| formula | symmetry | case | method | remark | result |
|---|---|---|---|---|---|
| ScTl2BiS4 | P2/m | neutral hydrogen interstitial, pure-element reservoirs, 32-atom supercell | optB88-vdW | doubtful: it includes the strain energy of another functional's geometry | formation energy 1.6 eV |
| CrAlF6 | R-3 | (11-20) slab, 7.4-Å-thick slab | DFT (LDA) | - | largest spin moment on one atom 2.939 μB |
| SrLaCoH6 | F-43m | - | DFT-PBEsol | - | volume 11 Å³ per atom |
| BaLaZn2Si2 | P-3m1 | magnesium dopant on a zinc site, sublattice concentration 1/8 | DFT (r2SCAN) | - | lattice constant a 4.308 Å; lattice constant c 9.349 Å; mean distance from the doped site to its 3 nearest neighbours 2.570 Å; change in volume per atom 1.719 % |
| Mg2Co3O8 | C2/m | - | SevenNet-0 (machine-learned potential) | - | volume 10 Å³ per atom |
| CsRb4I5 | Immm | - | optB88-vdW | - | mean electron effective mass 0.34 electron masses |
| Cu2SiSeTe2 | Cmc21 | (100) slab, 12.2-Å-thick slab | WC | - | ionization potential 4.5 eV |
| Pb2SnS2Te | P-3m1 | (11-20) slab, 8.5-Å-thick slab | DFT (r2SCAN) | - | surface energy 0.2 J/m² |